Simulation summary

Ba3SbBO3 in No. 194, at 300 K
functional: r²SCAN+rVV10
cutoff frequency for 50% of the phonon heat transport: 43 cm^-1
cutoff frequency for 90% of the phonon heat transport: 119 cm^-1